{"compound": "ThTeSe2", "space_group": "P21/m", "method": "vdW-DF-cx", "net spin moment [μB/atom]": 0.00}
{"compound": "Ga2GeN4Zn", "space_group": "No. 31", "method": "DD-r2SCANH with spin-orbit coupling", "DD-r2SCANH minimum direct gap minus fundamental gap [eV]": 0.00}
{"compound": "TmOI", "space_group": "P4/nmm", "method": "r2SCAN+D4", "remark": "4f moments left out", "net spin moment [μB/atom]": 0.00}
{"compound": "ZrGeSb", "space_group": "P4/nmm", "method": "vdW-DF-cx", "theoretical bandgap energy [eV]": 0.00}
{"compound": "As3CdCuK2Si", "space_group": "No. 6", "system": "gap: HSE06, wavelength: 589, thickness: 500", "method": "r2SCAN with spin-orbit coupling, by independent particles and with the shift to HSE06's gap, at long wavelengths", "zero-frequency IPA refractive index n(0) including spin–orbit interaction": 2.94, "static birefringence Δn (IPA, with SOC)": 1.343}
{"compound": "Zr3TiO8", "space_group": "P1", "method": "r²SCAN", "G [GPa]": 80, "modulus of elasticity in tension [GPa]": 211}
{"compound": "CoBe4", "space_group": "I4/m", "method": "r²SCAN", "V/N [A^3/atom]": 8.1}
{"compound": "SnGeTe2", "space_group": "Cm", "method": "HSE", "theoretical smallest valence-to-conduction band separation at the same k-point [eV]": 0.78}
{"compound": "Mo3O8Zn2 (10-12) surface", "space_group": "No. 186", "method": "r2SCAN+U", "remark": "may be polar", "surface formation energy [J m⁻²]": 1.41}
{"compound": "O5Pt2Zn", "space_group": "No. 31", "method": "GGA-PBEsol", "formation energy [eV atom⁻¹]": -0.79}
{"compound": "BeMoO4", "space_group": "No. 152", "method": "r2SCAN, quasi-harmonic to first order", "mean linear thermal expansion coefficient at 300 K from r2SCAN [ppm/K]": 16.5, "r2SCAN average linear TEC in the range 300–1000 K [ppm/K]": 19.1, "average Grüneisen parameter at 300 K (r2SCAN)": 0.39, "constant-volume thermal pressure coefficient at 300 K from the r2SCAN functional [MPa/K]": 0.74}
{"compound": "Ba2Ca2Ge2N6Sr", "space_group": "No. 12", "method": "r²SCAN", "ρ [g/cm³]": 4.84, "cohesive energy (E_coh) [eV atom⁻¹]": 4.34}
{"compound": "AlGaY", "space_group": "No. 194", "method": "Meep, on r2SCAN", "wire-grid polarizer extinction ratio at 365 nm [dB]": 31.9, "transmission of the wire grid at 365 nm [%]": 66}
{"compound": "CaMgPd2", "space_group": "No. 225", "method": "r²SCAN", "ρ [g/cm³]": 6.20, "energy above the convex hull of competing phases [meV atom⁻¹]": 76, "cohesive energy (E_coh) [eV atom⁻¹]": 3.62, "total density of states (TDOS) at E_F [per eV per atom]": 0.37}
{"compound": "AuInLi", "space_group": "No. 194", "method": "r²SCAN", "V/N [A^3/atom]": 18.9}
{"compound": "Ga5O8Zn", "space_group": "No. 216", "method": "r²SCAN", "current spin polarization (I_maj − I_min)/(I_maj + I_min) [%]": 0.00, "lowest plasma frequency ω_p along any direction [eV]": 2.99, "largest principal plasma frequency [eV]": 2.99, "ρλ product [10⁻¹⁶ Ω m²]": 37.5, "ρ × λ (best axis) [10⁻¹⁶ Ω m²]": 37.5, "ρ × λ (worst-case axis) [10⁻¹⁶ Ω m²]": 37.5}